clean Ru(0001) vs. amorphous SiO2 with 4.1 OH/nm², initial uptake of RuO4 after the inhibitor C6H6 (100 Pa; a full layer wherever it stays), partial pressure of the precursor: 10 Pa by transition-state theory on optB88-vdW//r2SCAN+rVV10 (no better than guessing on published processes) (remark: r2SCAN+rVV10 missed its lab check on sticking probabilities; first steps on ideal surfaces, not a film's selectivity; one patch of a glass that a learned potential made; the limits are for a further step that takes 1 s or no time; the slab has a lower form; this approach missed its lab check on selectivity; uptake on Ru(0001) may be too high) => lower limit of log10 of the uptake rate on Ru(0001) over that on SiO2 (150 °C) 10.1, upper limit of log10 of the uptake rate on Ru(0001) over that on SiO2 (150 °C) 22.2